Calculated properties

## the reaction Si2H6* → SiH3SiH2* + H* on Si-terminated PtSi(011) (axes b < a < c) precovered with 3.8 CH2CHCH2 per nm², 1.58 nm² cell
rev-vdW-DF2 results
remark: the saddle has no imaginary mode on a rigid slab; the barrier may be too low, as DFT didn't follow the whole path
r(Si···H) of the scissile bond in the transition structure: 1.75 angstrom
net QTAIM charge on the adsorbate in the transition state: 0.12 e
E_ZPE(TS) − E_ZPE(IS): -0.01 eV